CoNiAs (F-43m), Mn substituting for Co, 1 in 8 | DFT-r2SCAN | energy of substitution 0.36 eV
TaSn2 (I4/mcm), neutral Sn-on-Ta antisite, 24-atom cell | DFT-HSE06 | average DOS within approximately ±0.4 eV of the Fermi level 0.443 states/eV per atom
tetragonal ZrCo$_2$Ni$_4$ (I4/mmm, #139) | DFT-PBEsol | magnetic moment 0.53 μB/atom
(1 0 0) tetragonal cadmium oxide surface (I4/mcm, #140), 7.6 Å thin film | DFT-r2SCAN | calculated bandgap energy 0.53 eV; vs expt.: CdO (Fm-3m): optical gap 2.29 eV (polycrystal, direct, Burstein-shifted, electron concentration 0.9 to 1.6e20 cm-3, photocurrent quantum yield spectra)